Calculated properties

DFT (PBEsol) predicts that V$_2$Pd$_5$Au in I4/mmm, #139 (remark: not the ground state) has a net magnetic moment μ of 0.4 μB per atom.
DFT (r2SCAN) gives a neutral vacancy on the Ti sublattice (6-fold site) in Ti$_7$Al$_6$ in R$\bar{3}$m, #166 (52-atom simulation cell) (remark: doubtful: the result may have an error that comes from the set-up or the analysis) an average outward displacement of the defect's nearest neighbors of -0.142 Å.